DFT results

RuTi (Pm-3m), Y migration by the vacancy mechanism, starting from Y on Ru's site and a vacancy of Ru, whose lowest pair has Y moved to Ti's site / RPBE on r²SCAN geometries (remark: the same calculation in r2SCAN missed its lab check; a structure wasn't relaxed in its final electronic state; may not be converged with the cell's size; an upper bound) / activation energy of diffusion at a fixed vacancy concentration: 3.06 eV
Al3Ru2 (I4/mmm, tetragonal), vacancy-mediated Mo diffusion, substitutional on the Al site, paired with V_Al / PBEsol on r²SCAN geometries (remark: the same calculation in r2SCAN missed its lab check) / activation energy of diffusion at a fixed vacancy concentration: 0.81 eV
RuSi (Pm-3m, cubic), vacancy-mediated Ni diffusion, substitutional on the Si site, paired with V_Si / r2SCAN meta-GGA (remark: this method missed its lab check; may not be converged with the cell's size) / activation energy of diffusion at a fixed vacancy concentration: 3.10 eV
Mo3Si (Pm-3n), Au migration by the vacancy mechanism, on Mo's site, paired with a vacancy of Mo / PBEsol on r²SCAN geometries (remark: the same calculation in r2SCAN missed its lab check; an upper bound) / activation energy of diffusion at a fixed vacancy concentration: 1.60 eV
NTa (P-62m, hexagonal), vacancy-mediated Al diffusion, substitutional on the Ta site, paired with V_Ta / PBEsol on r²SCAN geometries (remark: the same calculation in r2SCAN missed its lab check; may not be converged with the cell's size) / activation energy of diffusion at a fixed vacancy concentration: 4.19 eV